We ran PBEsol on Sc$_{2}$AlSi$_{3}$ (No. 38) (wavelength: 633, thickness: 10) and found that its mean absorption of a small sphere in water from 700 to 1350 nm is 4.6 μm² per μm³ and its mean ε2 of the transitions between bands from 800 to 2500 nm is 38.2.

We ran r2SCAN on YMg$_{2}$Ni (No. 63) and found that its mean absorption of a small sphere in water from 700 to 1350 nm is 5.5 μm² per μm³ and its mean absorption of a small sphere in water from 400 to 700 nm is 18.5 μm² per μm³.

We ran r²SCAN+rVV10 on Nb$_{9}$Pd (No. 166) and found that its mean absorption of a small sphere in water from 700 to 1350 nm is 2.6 μm² per μm³ and its mean absorption of a small sphere in water from 400 to 700 nm is 12.6 μm² per μm³.

We ran PBEsol on Pd$_{5}$HgSe (No. 123) (wavelength: 633, thickness: 10) and found that its mean absorption of a small sphere in water from 700 to 1350 nm is 3.6 μm² per μm³ and its mean ε2 of the transitions between bands from 800 to 2500 nm is 55.6.

When RbPt2 (Fd-3m) is calculated with r2SCAN, the mean absorption of a small sphere in water from 700 to 1350 nm is 7.8 μm² per μm³ and the mean absorption of a small sphere in water from 400 to 700 nm is 21.2 μm² per μm³.

When ZrTe$_{3}$ (zirconium tritelluride) (No. 11) is calculated with r²SCAN+rVV10, the mean absorption of a small sphere in water from 700 to 1350 nm is 4.8 μm² per μm³ and the mean absorption of a small sphere in water from 400 to 700 nm is 11.0 μm² per μm³.

When Sr$_{2}$Ca$_{2}$Pd (No. 123) is calculated with r2SCAN, the mean absorption of a small sphere in water from 700 to 1350 nm is 6.6 μm² per μm³ and the mean absorption of a small sphere in water from 400 to 700 nm is 60.8 μm² per μm³.

We ran r²SCAN+rVV10 on RhAu$_{3}$Sn$_{4}$ (No. 10) and found that its mean absorption of a small sphere in water from 700 to 1350 nm is 4.1 μm² per μm³ and its mean absorption of a small sphere in water from 400 to 700 nm is 14.4 μm² per μm³.

When cubic silicon diarsenide is calculated with r2SCAN, the mean absorption of a small sphere in water from 700 to 1350 nm is 2.9 μm² per μm³ and the mean absorption of a small sphere in water from 400 to 700 nm is 6.4 μm² per μm³.

When Nb$_{2}$In$_{7}$C (No. 166) is calculated with r2SCAN, the mean absorption of a small sphere in water from 700 to 1350 nm is 2.2 μm² per μm³ and the mean absorption of a small sphere in water from 400 to 700 nm is 10.4 μm² per μm³.

We ran PBEsol on LiPtSb (No. 216) (wavelength: 633, thickness: 10) and found that its mean absorption of a small sphere in water from 700 to 1350 nm is 2.4 μm² per μm³ and its mean ε2 of the transitions between bands from 800 to 2500 nm is 18.2.

We ran r2SCAN on Pd$_{5}$Cd$_{4}$Si (No. 123) and found that its mean absorption of a small sphere in water from 700 to 1350 nm is 4.2 μm² per μm³ and its mean absorption of a small sphere in water from 400 to 700 nm is 28.1 μm² per μm³.

When YPt$_{2}$Al$_{2}$ (No. 139) is calculated with r2SCAN, the mean absorption of a small sphere in water from 700 to 1350 nm is 3.7 μm² per μm³ and the mean absorption of a small sphere in water from 400 to 700 nm is 30.3 μm² per μm³.

We ran r2SCAN on fluorite-type PtGa$_{2}$ (No. 225) and found that its mean absorption of a small sphere in water from 700 to 1350 nm is 1.6 μm² per μm³ and its mean absorption of a small sphere in water from 400 to 700 nm is 31.1 μm² per μm³.

When BaRh4Sn6 (P-6m2) is calculated with r2SCAN, the mean absorption of a small sphere in water from 700 to 1350 nm is 5.4 μm² per μm³ and the mean absorption of a small sphere in water from 400 to 700 nm is 17.3 μm² per μm³.

When CsRu$_{2}$As$_{2}$ (No. 139) is calculated with r2SCAN, the mean absorption of a small sphere in water from 700 to 1350 nm is 6.3 μm² per μm³ and the mean absorption of a small sphere in water from 400 to 700 nm is 13.6 μm² per μm³.

We ran r2SCAN on Ca$_{3}$Pt (No. 182) and found that its mean absorption of a small sphere in water from 700 to 1350 nm is 6.5 μm² per μm³ and its mean absorption of a small sphere in water from 400 to 700 nm is 57.3 μm² per μm³.

We ran r2SCAN on Zr2Ag (I4/mmm) and found that its mean absorption of a small sphere in water from 700 to 1350 nm is 4.2 μm² per μm³ and its mean absorption of a small sphere in water from 400 to 700 nm is 13.2 μm² per μm³.

We ran r2SCAN on LuNiGe2 (Cmcm) and found that its mean absorption of a small sphere in water from 700 to 1350 nm is 6.6 μm² per μm³ and its mean absorption of a small sphere in water from 400 to 700 nm is 15.1 μm² per μm³.

We ran r²SCAN+rVV10 on Y3C (C2/m) (wavelength: 633, thickness: 10) and found that its mean absorption of a small sphere in water from 700 to 1350 nm is 9.5 μm² per μm³ and its mean ε2 of the transitions between bands from 800 to 2500 nm is 20.7.

When CaLuPd2 (Fm-3m) (wavelength: 633, thickness: 10) is calculated with PBEsol, the mean absorption of a small sphere in water from 700 to 1350 nm is 4.3 μm² per μm³ and the mean ε2 of the transitions between bands from 800 to 2500 nm is 21.1.

We ran r2SCAN on Ti$_{2}$NbRe (No. 225) and found that its mean absorption of a small sphere in water from 700 to 1350 nm is 5.6 μm² per μm³ and its mean absorption of a small sphere in water from 400 to 700 nm is 13.0 μm² per μm³.

When Mg$_{2}$Ru$_{2}$Ge (No. 139) is calculated with r2SCAN, the mean absorption of a small sphere in water from 700 to 1350 nm is 9.0 μm² per μm³ and the mean absorption of a small sphere in water from 400 to 700 nm is 14.6 μm² per μm³.

We ran r2SCAN on BaNiIn2 (Cmcm) and found that its mean absorption of a small sphere in water from 700 to 1350 nm is 5.7 μm² per μm³ and its mean absorption of a small sphere in water from 400 to 700 nm is 26.6 μm² per μm³.

When Hg$_{7}$Sb$_{2}$ (No. 148) is calculated with r²SCAN+rVV10, the mean absorption of a small sphere in water from 700 to 1350 nm is 2.2 μm² per μm³ and the mean absorption of a small sphere in water from 400 to 700 nm is 11.1 μm² per μm³.

When ZrMoTc$_{2}$ (No. 225) is calculated with r2SCAN, the mean absorption of a small sphere in water from 700 to 1350 nm is 2.3 μm² per μm³ and the mean absorption of a small sphere in water from 400 to 700 nm is 7.5 μm² per μm³.

When ScZrSi$_{4}$ (No. 38) is calculated with r2SCAN, the mean absorption of a small sphere in water from 700 to 1350 nm is 4.4 μm² per μm³ and the mean absorption of a small sphere in water from 400 to 700 nm is 11.9 μm² per μm³.

We ran r2SCAN on TiReRuGa (No. 216) and found that its mean absorption of a small sphere in water from 700 to 1350 nm is 7.1 μm² per μm³ and its mean absorption of a small sphere in water from 400 to 700 nm is 7.3 μm² per μm³.

When Pd$_{2}$GaSb (No. 187) (wavelength: 633, thickness: 10) is calculated with r2SCAN, the mean absorption of a small sphere in water from 700 to 1350 nm is 6.7 μm² per μm³ and the mean ε2 of the transitions between bands from 800 to 2500 nm is 25.4.

We ran r2SCAN on CuSb$_{2}$ (No. 205) and found that its mean absorption of a small sphere in water from 700 to 1350 nm is 2.4 μm² per μm³ and its mean absorption of a small sphere in water from 400 to 700 nm is 9.4 μm² per μm³.

We ran r2SCAN on AuSnSb (No. 198) and found that its mean absorption of a small sphere in water from 700 to 1350 nm is 3.0 μm² per μm³ and its mean absorption of a small sphere in water from 400 to 700 nm is 9.1 μm² per μm³.

When ZrSiTe (P4/nmm) is calculated with r²SCAN+rVV10, the mean absorption of a small sphere in water from 700 to 1350 nm is 8.0 μm² per μm³ and the mean absorption of a small sphere in water from 400 to 700 nm is 10.3 μm² per μm³.